With r²SCAN-L, we obtain for cubic Mn3Ga (space group Fm-3m) (+2% biaxial strain in the (111) plane) a magnetic moment of 0.00 Bohr magnetons per atom. In the lab, Mn3Ga (cubic D0_3, Fm-3m) shows a saturation moment per atom of 0.133 μB (film, 300 K, on V-buffered MgO, possible atomic disorder).
Calculations on rock-salt CdTe (space group Fm-3m) (-0.75% biaxial strain in the (111) plane) with DFT-PBEsol yield an average DOS within approximately ±0.2 eV of the Fermi level of 0.461 states/eV per atom, a mean Fermi velocity ⟨vF⟩ of 6.012 10⁵ m/s, a strain energy per atom of 0.719 meV per atom and a mean biaxial stress (tension positive) of -0.530 GPa.
With DFT-HSE06, we obtain for Fe4As3PSe4 (space group No. 1) (P1 site ordering, fraction of unlike pairs = 50%) a unit cell dimension a of 5.804 Å, a lattice constant b of 5.796 Å, a lattice constant c of 5.846 Å, a density of 7.302 g/cm³ and a mean NN distance of 2.308 Å.
Calculations on Au4Y4SiGe3 (space group No. 8) (biaxial ε∥ = -2.4%, (010) plane) with DFT-r2SCAN yield an average DOS within approximately ±0.4 eV of the Fermi level of 0.349 states/eV per atom, a strain energy per atom of 11.57 meV per atom and a mean biaxial stress (tension positive) of -3.917 GPa.